Calculated properties

Task: estimate the r2SCAN meta-GGA result for hexagonal CsFN₁₅Si₆Ta₆ (P6̄).
Answer: ΔH$_f$ -1.32 eV per atom